{"formula": "sulvanite-type copper niobium selenide", "xc": "DD-r²SCANH with spin-orbit coupling", "lowest direct band-to-band transition energy minus band gap in DD-r2SCANH [eV]": 0.51}